SevenNet-0+D3(BJ) (machine-learned potential) gives C4H12F4O2Te2Sn2 [P-1] a formation energy of -0.74 eV/atom.
RPA@PBEsol predicts that FeHf2N [R3m] (remark: doubtful: it includes the strain energy of another functional's geometry) has a formation energy of -0.74 eV/atom.